Calculated properties

Q: What does RPBE//rev-vdW-DF2 give for RuCl₄* + AlCl₃* → AlCl₄* + RuCl₃* on RuAl(110) (Al/Ru termination) (remark: this method puts whole depositions too far uphill)?
A: The reaction energy at infinite separation of the adsorbed species is 0.84 eV.

Task: estimate the r²SCAN on HSE06 geometries result for the Mg_Si–Mg_Si center in 4H-SiC (4H, charge state +1, S = 5/2, hexagonal and quasi-cubic Si sites, approximately Cs symmetry) (remark: such values missed their lab check; not corrected for spin contamination; values under 150 MHz may be the supercell's).
Answer: spin-spin contribution to the zero-field splitting D -226 MHz and unsigned ZFS E value (electron spin dipolar term only) 53 MHz

Q: What does RPBE//r²SCAN+rVV10 give for the reaction O(surface) + F2(g) → 2 F(surface) + 1/2 O2(g) on initially bare monoclinic WO3(001), after replacing 1.8 O per nm² by 2 F each (1.08 nm² cell) (remark: not checked against measurements)?
A: The mean energy change of the reaction on going from zero to this coverage is -3.13 eV.

Task: estimate the r2SCAN result for a Zn atom (neighbours O at 1.90, 1.99 and 2.00 Å; H at 1.68 Å; nearest metal Zn at 2.56 Å; 1.68 Å from the defect) at interstitial H (charge -1; as H on metal; nearest metals Zn at 1.7 Å, Zn at 1.7 Å, Zn at 2.6 Å, Ga at 2.7 Å and Zn at 2.7 Å) in a-Ga-Zn-O (cation ratio Ga:Zn = 1:2) (remark: such values missed their lab check; a learned potential made the glass; usually not the lowest form at this charge; the sign means little, as η is near 1).
Answer: C_Q (e²qQ/h) of ⁶⁷Zn 18.9 MHz and EFG tensor asymmetry 0.85

Task: estimate the r2SCAN result for an In atom (bonded to 5 O at 2.09 to 2.20 Å) in amorphous InGaZnO_x (In/Ga/Zn molar ratio 10/1/1) (melt-quench model no. 6, without defects) (remark: such values missed their lab check, which had only other elements; a learned potential made the glass).
Answer: ¹¹⁵In nuclear quadrupole coupling constant (C_Q) 264 MHz and EFG tensor asymmetry 0.59

Q: What does r²SCAN on HSE06 geometries give for the N_O–N_O center in α-quartz GeO₂ (charge +1, spin 1/2, about C1 symmetry, nucleus: N with 1 N at 1.35 Å and 2 Ge at 1.92 to 1.96 Å, part of the defect, 1.35 Å from the atom with the most spin)?
A: The ¹⁴N quadrupole coupling constant e²qQ/h is 3.43 MHz and the Voronoi spin population of the atom is 0.445 electrons.

Q: What does TASK on r²SCAN geometries give for Ga-site-doped InGaZnO₄ (R3m, B/(B + Ga) = 6.25 at.%, N_B = 7.7×10²⁰ cm⁻³) (crystalline, separate Ga and Zn layers, periodic dopants (q = 0, site sym. m), undoped r2SCAN cell, w/o SOC) (remark: not checked against measurements)?
A: The host-core-aligned shift of the conduction band minimum (CBM) with doping is -0.034 eV, the spectral weight retained by the conduction band edge is 95 % and the projection of the CBM state onto B is 0.5 %.

Q: What does DD-RSH-CAM + a hydrogenic model with r²SCAN's band mass give for a Siᵢ center in BiSbTe₃ [#10] (ordered phase of the alloy) (remark: an unsure finite-size correction; a lower state may be missing; spin-orbit coupling matters here, and is left out; not converged with the cell's size; this method missed its lab check)?
A: The double donor level (2+/+) above E_v is 0.47 eV, the double donor level (2+/+) below E_c is 0.00 eV, the donor level (+/0) above E_v is 0.47 eV and the donor level (+/0) below E_c is 0.00 eV.

Q: What does r²SCAN+rVV10//rev-vdW-DF2 give for CH₃O(a) → CH₃(a) + O(a) on HfN(100)-Hf/N (remark: the same calculation in rev-vdW-DF2 missed its lab check)?
A: The E_TS − E_IS, with the adsorbed reactant as initial state is 2.04 eV.

Q: What does r²SCAN on HSE06 geometries give for Al on Hf's site next to W on Hf's site in monoclinic HfO2 [P21/c] (charge -2, spin 3/2, about C1 symmetry, nucleus: Hf with 7 O at 2.03 to 2.27 Å, 3.12 Å from the atom with the most spin) (remark: hardly checked against measurements for such a metal; the isotropic part lacks core polarization)?
A: The Hf-177 isotropic HFCC is 6.17 MHz and the ¹⁷⁷Hf dipolar HFC A_dip (A∥ = A_iso + 2A_dip) is 0.18 MHz.

Q: What does harmonic transition-state theory on RPBE//rev-vdW-DF2 give for WOF₄* → WOF₃* + F* over Si-terminated tetragonal WSi₂(112) in the presence of 3.2 N(CH₃)₂ per nm² (simulation cell of 1.24 nm² in the surface plane) (remark: DFT didn't follow the whole path; may be too fast, as any rise to the separated fragments isn't counted; the reactant is unbound in this method, so this means little)?
A: The decadic logarithm of the forward rate coefficient in s⁻¹ at 200 °C is 3.4, the decadic logarithm of the forward rate coefficient in s⁻¹ at 300 °C is 4.9 and the decadic logarithm of the forward rate coefficient in s⁻¹ at 400 °C is 5.9.

Q: What does r²SCAN-D4//ωB97X-D3(BJ) give for the reaction of MoOCl₄ with HBr to form MoOBrCl₃ and HCl in the gas phase (remark: the same calculation in ωB97M-V missed its lab check on transition metals' reaction enthalpies)?
A: The 298 K reaction enthalpy is -2.4 kJ/mol.

Q: What does r²SCAN+rVV10 give for the band of the rock of CH3 bonded to N (the 3rd highest in wavenumber of 3 such; one mode per cell) at the reacting site after the step SiMe3* → SiMe2* + Me* (earlier: SiMe3(NMe2) dissociates at its bond to NMe2) on clean Ir(111) (lateral cell size 1.0 nm²) (remark: such values missed their lab check in r2SCAN+rVV10; the product may have lower forms)?
A: The harmonic frequency is 1071 cm^-1 and the harmonic wavenumber after deuteration (H → D) is 826 cm^-1.

Q: What does r²SCAN+rVV10 on rescaled rev-vdW-DF2 geometries give for Ag in place of one Si atom in the top plane of the Si/Ti-terminated Ti5Si3(0001) surface (Ag relaxes off the site) (remark: the same calculation in rev-vdW-DF2 missed its lab check on pure metals; the slab may have a lower magnetic state)?
A: The Ag-for-Si substitution energy vs. solid silver and silicon is 2.09 eV and the segregation energy E_seg with respect to the same type of site at a depth of 5.1 Å (negative if this site is favoured) is -0.88 eV.

Task: estimate the HISS result for the Hᵢ–W_Hf center in ordered Hf₀.₅Zr₀.₅O₂ [#7] (total magnetic moment 0 μB for q = +3 and 1 μB for q = +2) (remark: the pair isn't bound at some charges; such values missed their lab check).
Answer: Franck–Condon energy E_FC in final charge state +3, from the ground-state geometry of initial charge state +2 1.08 eV, S (q = +3, from the q = +2 geometry) 23, ħω_eff, charge state q = +3, along the +3/+2 configuration coordinate 41 meV, Franck–Condon energy E_FC in final charge state +2, from the ground-state geometry of initial charge state +3 1.09 eV, S (q = +2, from the q = +3 geometry) 24 and ħω_eff, charge state q = +2, along the +3/+2 configuration coordinate 40 meV

Task: estimate the HSE06 on r²SCAN geometries result for a Ga atom (bonded to 4 O; 3.38 Å from the defect) at an O vacancy with one H 2.8 Å away (charge -1; as H on metal; the missing O was bonded to 2 In, 1 Ga and 1 Zn; the metals nearest to the vacant site are In at 1.5 Å, In at 2.1 Å, Zn at 2.2 Å, Ga at 2.2 Å and Ga at 3.4 Å) in amorphous In-Ga-Zn oxide (In:Ga:Zn = 3:1:2) (remark: such values missed their lab check; a learned potential made the glass; metals trap two of the electrons, and in HSE06 such forms are almost never as stable as charge +1).
Answer: NQCC C_Q for Ga-71 23.5 MHz

Q: What does rev-vdW-DF2//r²SCAN+rVV10 give for the etch step (*O)SiF3 + Cl2(g) → *OCl + SiClF3(g) (Cl2 breaking the last Si-O back bond; once the site has reacted with 2 HF) on a-SiO₂ with an areal fluorine density of 4.1×10¹⁴ cm⁻² (site with one Si atom initially bonded to three F (1.56, 1.57, 1.57 Å) and one O (1.60 Å), 1.45 nm² surface cell) (remark: not checked against measurements; a better way to the gas may need less; one patch of a glass that a learned potential made; one site of one small amorphous model; the surface is metastable, as it has a lower form)?
A: The desorption energy of the gaseous reaction product is 0.20 eV.

Task: estimate the HSE06 on r²SCAN geometries result for an In atom (bonded to 5 O; 3.46 Å from the defect) at an O vacancy holding one H (charge +1; as H on metal; the missing O was bonded to 1 In, 2 Ga and 1 Zn; nearest metals Ga at 1.8 Å, Zn at 2.2 Å, In at 2.4 Å, Ga at 3.1 Å and Zn at 3.5 Å) in amorphous In-Ga-Zn oxide (In:Ga:Zn = 2:3:1) (remark: such values missed their lab check, which had only other elements; a learned potential made the glass; includes a lasting rearrangement of the glass; the sign means little, as η is near 1).
Answer: ¹¹⁵In nuclear quadrupole coupling constant (C_Q) -129 MHz

Task: estimate the HSE06 on r²SCAN geometries result for an O atom (neighbours Ga at 1.84 Å (which has 4 O), Zn at 1.96 Å (3 O), Zn at 2.09 Å (5 O), Zn at 2.23 Å (4 O); 2.83 Å from the defect) at an O vacancy holding one H (charge +1; as H on metal; the missing O was bonded to 1 Ga and 3 Zn; nearest metals Ga at 1.8 Å, Zn at 2.0 Å, Zn at 2.3 Å, Zn at 2.8 Å and Ga at 3.4 Å) in amorphous InGaZnO_x (In/Ga/Zn molar ratio 1/3/6) (remark: such values missed their lab check; a learned potential made the glass).
Answer: ¹⁷O QCC (C_Q) -3.82 MHz and EFG tensor asymmetry 0.56

Q: What does binary-encounter-Bethe (BEB) theory on G0W0 levels//ωB97X-D3(BJ) give for gaseous Ni(EtCp)2 (name: bis(ethylcyclopentadienyl)nickel) (remark: not checked against measurements)?
A: The total electron ionization (EI) cross-section maximum is 39.5 Å² and the E(σ_max) for electron-impact ionization is 76 eV.

Task: estimate the HSE06 (partly with r²SCAN force constants) + T-matrix and Boltzmann transport result for C on O's site in beta-Ga2O3 [C2/m] (threefold (two tetrahedral Ga neighbors) O site, charge -1, 1 unpaired electron, no free-carrier scattering, 1e20 defects/cm³, averaged over directions) (remark: the same calculation in r2SCAN missed its lab check on dopants that give free carriers; the defect's scattering is probably a little low; leaves out scattering by the defect's spin or reorientation).
Answer: phonon thermal conductivity k_ph at 300 K for a Casimir length of 20 nm 5.34 W/(m K), phonon thermal conductivity k_ph at 300 K for a Casimir length of 100 nm 8.49 W/(m K) and phonon thermal conductivity k_ph at 300 K for a Casimir length of 1000 nm 12.7 W/(m K)

Q: What does B3LYP-D4/C-PCM give for the second transition state in the aqueous cleavage of the Si-O bond of Si(C(CH3)3)(OH)2-OSiH3 (a cluster model of a low-k film or a silane's monolayer) by HF (3 further explicit waters, etchant at 1 mol/L, associative path; at this point: H transfer)?
A: The Si–O(leaving group) distance is 1.876 Å and the magnitude of the imaginary vibrational frequency is 587 cm^-1.

Task: estimate the r2SCAN result for an Rh atom inserted into amorphous Hf₂Si₂O₅N₂ (for q = +1, averaged over cells with only the lowest-energy site of each counted) (remark: a learned potential made the glass).
Answer: Bader charge on the Rh atom 0.45 e and M_tot 0.0 μB

Task: estimate the RPBE on rev-vdW-DF2 geometries result for single Pb atom on freestanding monolayer 1H-TaS₂ with an O_S substitutional defect in the upper face (remark: not checked against measurements).
Answer: top-to-bottom penetration barrier (E_b) from the as-landed adsorbed state 5.15 eV and through-sheet diffusion barrier from below, starting at the landing site 5.20 eV

Task: estimate the HSE06 on r²SCAN geometries result for an In atom (bonded to 5 O; 3.64 Å from the defect) at an O vacancy holding two H (charge +2; as one H on metal and a hydroxyl; the missing O was bonded to 3 Ga; nearest metals Ga at 1.8 Å, Ga at 2.3 Å, Ga at 2.7 Å, Ga at 3.0 Å and Ga at 3.0 Å) in a-In-Ga-O (cation ratio In:Ga = 1:2) (remark: such values missed their lab check, which had only other elements; a learned potential made the glass; the sign means little, as η is near 1).
Answer: ¹¹⁵In nuclear quadrupole coupling constant (C_Q) 294 MHz

Task: estimate the HSE06 on r²SCAN geometries result for an In atom (bonded to 6 O; 2.93 Å from the defect) at an O vacancy holding two H (charge +2; as one H on metal and a hydroxyl; the missing O was bonded to 4 In; nearest metals In at 2.1 Å, In at 2.3 Å, In at 2.3 Å, In at 2.7 Å and Zn at 3.7 Å) in a-In-Zn-O (cation ratio In:Zn = 2:1) (remark: such values missed their lab check, which had only other elements; a learned potential made the glass).
Answer: ¹¹⁵In nuclear quadrupole coupling constant (C_Q) -217 MHz

Q: What does optB86b-vdW on r²SCAN geometries give for Sn migration by the vacancy mechanism in Ta2AlC [P63/mmc] (on Al's site, paired with a vacancy of Al) (remark: not checked against measurements)?
A: The binding energy of the solute–vacancy pair (positive values mean binding) is 0.28 eV.

Q: What does r2SCAN give for an Hf atom inserted into amorphous Ta₄N (largest-void insertion with ionic relaxation, mean of the per-site values) (remark: a learned potential made the glass)?
A: The net Bader charge on Hf at the saddle point of the lowest-barrier jump is 1.07 e, the volume assigned to hafnium by Bader partitioning at the transition state of the lowest-activation-energy hop is 15.5 Å^3, the magnetic moment of Hf at the saddle point of the jump with the lowest migration barrier is 0 μB and the d_min(Hf–X), X = any atom, at the lowest-energy-barrier saddle point is 2.23 Å.

Task: estimate the rev-vdW-DF2 result for CH₃ adsorbed on the N(CH₃)₂-precovered Al-terminated Al₃Ti(110) surface (3.6 N(CH₃)₂/nm²) (simulation cell of 1.4 nm² in the surface plane) (remark: this method missed its lab check on clean surfaces).
Answer: adsorption energy E_ads (negative = bound) -2.01 eV and ΔE_ads relative to the clean surface (positive = weaker adsorption) -0.07 eV

Q: What does r2SCAN give for Rh on Li's site in ferroelectric LiTaO3 [R3c]?
A: The Rh–O nearest-neighbour bond length for charge +5 is 1.90 Å, the displacement of Rh from the lattice site in charge state +5 is 0.26 Å, the Rh–O nearest-neighbour bond length for charge +4 is 1.89 Å, the displacement of Rh from the lattice site in charge state +4 is 0.26 Å, the Rh–O nearest-neighbour bond length for charge +3 is 1.96 Å and the displacement of Rh from the lattice site in charge state +3 is 0.26 Å.

Task: estimate the HSE06 result for Ti-for-Al substitution in the Mo(110)/a-Al₂O₃/Mo(110) stack (excess O: 6.2 nm⁻²) (site in the amorphous Al₂O₃ film with 4 O bonds, 9.4 Å from the electrode's outermost plane at interface 2, 8.9×10¹³ cm⁻²) (remark: one site in one model).
Answer: defect charge state q at the Fermi level of the electrode 0.00 e, Bader electrons gained by the electrode from the defect -0.01, distance from the Ti atom to its nearest bonded neighbour, O 1.790 Å and Bader partial charge of Ti 1.99 e

Task: estimate the RPBE//rev-vdW-DF2 result for the reaction SiH2I2* → SiH2I* + I* on Co/Si-terminated CoSi(100) precovered with 1.3 iPr-amd per nm² (1.56 nm² cell, iPr-amd: N,N'-diisopropylacetamidinate).
Answer: E_TS − E_IS, with the adsorbed reactant as initial state 0.59 eV, reverse E_a relative to isolated adsorbed products 1.53 eV and TS energy vs. gas-phase reactant 0.38 eV